Relaxed structures from a DFT study of these cases:
- an antiparallel bilayer of CdI2-type CaBr2 in AbC AcB stacking; sites lettered from the bottom, anions in capitals
- an antiparallel bilayer of CdI2-type CaBr2 midway between AbC AcB and AbC BaC stacking; sites lettered from the bottom, anions in capitals
- an antiparallel bilayer of CdI2-type CaBr2 in AbC CbA stacking; sites lettered from the bottom, anions in capitals
- an antiparallel bilayer of CdI2-type CaBr2 sliding from AbC AcB to AbC BaC stacking; sites lettered from the bottom, anions in capitals
- an antiparallel bilayer of CdI2-type CaBr2 with its upper layer shifted 1/6 of the cell's long diagonal from AbC CbA stacking; sites lettered from the bottom, anions in capitals
- an antiparallel bilayer of CdI2-type CaBr2 with its upper layer shifted 5/12 of the cell's long diagonal from AbC CbA stacking; sites lettered from the bottom, anions in capitals

They can include metastable forms, forms that only their symmetry keeps from distorting, and reference structures, such as a clean host or a free molecule. Many lattices were held, and may come from another functional.

A free-standing sheet (2 Br and 1 Ca atoms), relaxed in r2SCAN+rVV10 with the lattice free:
3
Lattice="3.6573 -2.1115 0 3.6573 2.1115 0 0 0 18" pbc="T T F"
Br 0 0 7.43
Ca 2.438 0 9
Br 4.876 0 10.57

A free-standing sheet (4 Br and 2 Ca atoms), relaxed in r2SCAN+rVV10:
6
Lattice="3.6573 -2.1115 0 3.6573 2.1115 0 0 0 24" pbc="T T F"
Br 0 0 6.912
Ca 2.438 0 8.481
Br 4.876 0 10.051
Br 4.876 0 13.949
Ca 2.438 0 15.519
Br 0 0 17.088

A free-standing sheet (4 Br and 2 Ca atoms), relaxed in r2SCAN+rVV10 with the layers' lateral shift held:
6
Lattice="3.6573 -2.1115 0 3.6573 2.1115 0 0 0 24" pbc="T T F"
Br 0.005 0 7.053
Ca 2.44 0 8.622
Br 4.87 0 10.191
Br 6.102 0 13.809
Ca 3.656 0 15.378
Br 1.215 0 16.947

A free-standing sheet (4 Br and 2 Ca atoms), relaxed in r2SCAN+rVV10:
6
Lattice="3.6573 -2.1115 0 3.6573 2.1115 0 0 0 24" pbc="T T F"
Br 0 0 7.288
Ca 2.438 0 8.857
Br 4.876 0 10.424
Br 0 0 13.577
Ca 4.876 0 15.143
Br 2.438 0 16.712

A free-standing sheet (4 Br and 2 Ca atoms), relaxed in r2SCAN+rVV10 with the layers' lateral shift held:
6
Lattice="3.6573 -2.1115 0 3.6573 2.1115 0 0 0 24" pbc="T T F"
Br 7.312 0 7.244
Ca 2.437 0 8.813
Br 4.88 0 10.38
Br 0.606 0 13.62
Ca 5.487 0 15.187
Br 3.05 0 16.756

A free-standing sheet (4 Br and 2 Ca atoms), relaxed in r2SCAN+rVV10 with the layers' lateral shift held:
6
Lattice="3.6573 -2.1115 0 3.6573 2.1115 0 0 0 24" pbc="T T F"
Br 0 0 7.21
Ca 2.438 0 8.779
Br 4.877 0 10.347
Br 1.22 0 13.653
Ca 6.095 0 15.221
Br 3.657 0 16.79

A free-standing sheet (2 Br and 1 Ca atoms), relaxed in r2SCAN+rVV10:
3
Lattice="3.6573 -2.1115 0 3.6573 2.1115 0 0 0 24" pbc="T T F"
Br 0 0 10.43
Ca 2.438 0 12
Br 4.876 0 13.57

A free-standing sheet (2 Br and 1 Ca atoms), relaxed in r2SCAN+rVV10:
3
Lattice="3.6317 -2.1115 0 3.6317 2.1115 0 0 0 18" pbc="T T F"
Br 7.26 0 7.423
Ca 2.421 0 9
Br 4.846 0 10.577

A free-standing sheet (2 Br and 1 Ca atoms), relaxed in r2SCAN+rVV10:
3
Lattice="3.6829 -2.1115 0 3.6829 2.1115 0 0 0 18" pbc="T T F"
Br 0.004 0 7.437
Ca 2.455 0 9
Br 4.907 0 10.563

A free-standing sheet (2 Br and 1 Ca atoms), relaxed in rev-vdW-DF2 with the lattice free:
3
Lattice="3.651 -2.1079 0 3.651 2.1079 0 0 0 18" pbc="T T F"
Br 0 0 7.423
Ca 2.434 0 9
Br 4.868 0 10.577

A free-standing sheet (4 Br and 2 Ca atoms), relaxed in rev-vdW-DF2:
6
Lattice="3.651 -2.1079 0 3.651 2.1079 0 0 0 24" pbc="T T F"
Br 0 0 6.921
Ca 2.434 0 8.498
Br 4.868 0 10.075
Br 4.868 0 13.925
Ca 2.434 0 15.502
Br 0 0 17.079

A free-standing sheet (4 Br and 2 Ca atoms), relaxed in rev-vdW-DF2 with the layers' lateral shift held:
6
Lattice="3.651 -2.1079 0 3.651 2.1079 0 0 0 24" pbc="T T F"
Br 0.005 0 7.055
Ca 2.436 0 8.631
Br 4.861 0 10.208
Br 6.092 0 13.792
Ca 3.649 0 15.369
Br 1.212 0 16.945

A free-standing sheet (4 Br and 2 Ca atoms), relaxed in rev-vdW-DF2:
6
Lattice="3.651 -2.1079 0 3.651 2.1079 0 0 0 24" pbc="T T F"
Br 0 0 7.273
Ca 2.434 0 8.849
Br 4.868 0 10.425
Br 0 0 13.576
Ca 4.868 0 15.151
Br 2.434 0 16.727

A free-standing sheet (4 Br and 2 Ca atoms), relaxed in rev-vdW-DF2 with the layers' lateral shift held:
6
Lattice="3.651 -2.1079 0 3.651 2.1079 0 0 0 24" pbc="T T F"
Br 7.299 0 7.234
Ca 2.433 0 8.81
Br 4.872 0 10.386
Br 0.605 0 13.615
Ca 5.477 0 15.19
Br 3.045 0 16.766

A free-standing sheet (4 Br and 2 Ca atoms), relaxed in rev-vdW-DF2 with the layers' lateral shift held:
6
Lattice="3.651 -2.1079 0 3.651 2.1079 0 0 0 24" pbc="T T F"
Br 0 0 7.202
Ca 2.434 0 8.779
Br 4.869 0 10.355
Br 1.217 0 13.645
Ca 6.085 0 15.221
Br 3.651 0 16.798

A free-standing sheet (2 Br and 1 Ca atoms), relaxed in rev-vdW-DF2:
3
Lattice="3.651 -2.1079 0 3.651 2.1079 0 0 0 24" pbc="T T F"
Br 0 0 10.423
Ca 2.434 0 12
Br 4.868 0 13.577

A free-standing sheet (2 Br and 1 Ca atoms), relaxed in rev-vdW-DF2:
3
Lattice="3.6255 -2.1079 0 3.6255 2.1079 0 0 0 18" pbc="T T F"
Br 7.247 0 7.416
Ca 2.417 0 9
Br 4.838 0 10.584

A free-standing sheet (2 Br and 1 Ca atoms), relaxed in rev-vdW-DF2:
3
Lattice="3.6766 -2.1079 0 3.6766 2.1079 0 0 0 18" pbc="T T F"
Br 0.004 0 7.43
Ca 2.451 0 9
Br 4.898 0 10.57

A free-standing sheet (2 Br and 1 Ca atoms), relaxed in optB86b-vdW with the lattice free:
3
Lattice="3.6406 -2.1019 0 3.6406 2.1019 0 0 0 18" pbc="T T F"
Br 0 0 7.418
Ca 2.427 0 9
Br 4.854 0 10.582

A free-standing sheet (4 Br and 2 Ca atoms), relaxed in optB86b-vdW:
6
Lattice="3.6406 -2.1019 0 3.6406 2.1019 0 0 0 24" pbc="T T F"
Br 0 0 6.922
Ca 2.427 0 8.504
Br 4.854 0 10.086
Br 4.854 0 13.914
Ca 2.427 0 15.496
Br 0 0 17.078

A free-standing sheet (4 Br and 2 Ca atoms), relaxed in optB86b-vdW with the layers' lateral shift held:
6
Lattice="3.6406 -2.1019 0 3.6406 2.1019 0 0 0 24" pbc="T T F"
Br 0.005 0 7.056
Ca 2.429 0 8.637
Br 4.847 0 10.219
Br 6.075 0 13.782
Ca 3.639 0 15.363
Br 1.208 0 16.944

A free-standing sheet (4 Br and 2 Ca atoms), relaxed in optB86b-vdW:
6
Lattice="3.6406 -2.1019 0 3.6406 2.1019 0 0 0 24" pbc="T T F"
Br 0 0 7.269
Ca 2.427 0 8.85
Br 4.854 0 10.43
Br 0 0 13.57
Ca 4.854 0 15.15
Br 2.427 0 16.731

A free-standing sheet (4 Br and 2 Ca atoms), relaxed in optB86b-vdW with the layers' lateral shift held:
6
Lattice="3.6406 -2.1019 0 3.6406 2.1019 0 0 0 24" pbc="T T F"
Br 7.278 0 7.231
Ca 2.426 0 8.812
Br 4.858 0 10.392
Br 0.603 0 13.608
Ca 5.462 0 15.188
Br 3.037 0 16.769

A free-standing sheet (4 Br and 2 Ca atoms), relaxed in optB86b-vdW with the layers' lateral shift held:
6
Lattice="3.6406 -2.1019 0 3.6406 2.1019 0 0 0 24" pbc="T T F"
Br 0 0 7.202
Ca 2.427 0 8.784
Br 4.855 0 10.364
Br 1.214 0 13.636
Ca 6.068 0 15.216
Br 3.64 0 16.798

A free-standing sheet (2 Br and 1 Ca atoms), relaxed in optB86b-vdW:
3
Lattice="3.6406 -2.1019 0 3.6406 2.1019 0 0 0 24" pbc="T T F"
Br 0 0 10.418
Ca 2.427 0 12
Br 4.854 0 13.582

A free-standing sheet (2 Br and 1 Ca atoms), relaxed in optB86b-vdW:
3
Lattice="3.6151 -2.1019 0 3.6151 2.1019 0 0 0 18" pbc="T T F"
Br 7.226 0 7.411
Ca 2.41 0 9
Br 4.824 0 10.589

A free-standing sheet (2 Br and 1 Ca atoms), relaxed in optB86b-vdW:
3
Lattice="3.6661 -2.1019 0 3.6661 2.1019 0 0 0 18" pbc="T T F"
Br 0.004 0 7.426
Ca 2.444 0 9
Br 4.884 0 10.574

A free-standing sheet (2 Br and 1 Ca atoms), relaxed in LDA with the lattice free:
3
Lattice="3.5638 -2.0576 0 3.5638 2.0576 0 0 0 18" pbc="T T F"
Br 0 0 7.446
Ca 2.376 0 9
Br 4.752 0 10.554

A free-standing sheet (4 Br and 2 Ca atoms), relaxed in LDA:
6
Lattice="3.5638 -2.0576 0 3.5638 2.0576 0 0 0 24" pbc="T T F"
Br 0 0 7.033
Ca 2.376 0 8.586
Br 4.752 0 10.142
Br 4.752 0 13.858
Ca 2.376 0 15.414
Br 0 0 16.967

A free-standing sheet (4 Br and 2 Ca atoms), relaxed in LDA with the layers' lateral shift held:
6
Lattice="3.5638 -2.0576 0 3.5638 2.0576 0 0 0 24" pbc="T T F"
Br 0.003 0 7.162
Ca 2.377 0 8.716
Br 4.747 0 10.271
Br 5.944 0 13.729
Ca 3.563 0 15.284
Br 1.185 0 16.838

A free-standing sheet (4 Br and 2 Ca atoms), relaxed in LDA:
6
Lattice="3.5638 -2.0576 0 3.5638 2.0576 0 0 0 24" pbc="T T F"
Br 0 0 7.4
Ca 2.376 0 8.954
Br 4.752 0 10.509
Br 0 0 13.491
Ca 4.752 0 15.046
Br 2.376 0 16.6

A free-standing sheet (4 Br and 2 Ca atoms), relaxed in LDA with the layers' lateral shift held:
6
Lattice="3.5638 -2.0576 0 3.5638 2.0576 0 0 0 24" pbc="T T F"
Br 7.125 0 7.355
Ca 2.375 0 8.909
Br 4.755 0 10.464
Br 0.591 0 13.536
Ca 5.347 0 15.091
Br 2.972 0 16.645

A free-standing sheet (4 Br and 2 Ca atoms), relaxed in LDA with the layers' lateral shift held:
6
Lattice="3.5638 -2.0576 0 3.5638 2.0576 0 0 0 24" pbc="T T F"
Br 0 0 7.321
Ca 2.376 0 8.875
Br 4.752 0 10.43
Br 1.188 0 13.57
Ca 5.94 0 15.125
Br 3.564 0 16.679

A free-standing sheet (2 Br and 1 Ca atoms), relaxed in LDA:
3
Lattice="3.5638 -2.0576 0 3.5638 2.0576 0 0 0 24" pbc="T T F"
Br 0 0 10.446
Ca 2.376 0 12
Br 4.752 0 13.554

A free-standing sheet (2 Br and 1 Ca atoms), relaxed in LDA:
3
Lattice="3.5388 -2.0576 0 3.5388 2.0576 0 0 0 18" pbc="T T F"
Br 7.073 0 7.438
Ca 2.359 0 9
Br 4.723 0 10.562

A free-standing sheet (2 Br and 1 Ca atoms), relaxed in LDA:
3
Lattice="3.5887 -2.0576 0 3.5887 2.0576 0 0 0 18" pbc="T T F"
Br 0.004 0 7.454
Ca 2.392 0 9
Br 4.781 0 10.546

A free-standing sheet (4 Br and 2 Ca atoms), relaxed in r2SCAN+rVV10 with the layers' lateral shift held:
6
Lattice="3.6573 -2.1115 0 3.6573 2.1115 0 0 0 24" pbc="T T F"
Br 3.657 2.106 7.139
Ca 2.438 -0.002 8.708
Br 4.877 0.008 10.277
Br 1.219 0.52 13.723
Ca 6.095 0.53 15.292
Br 3.657 0.534 16.861
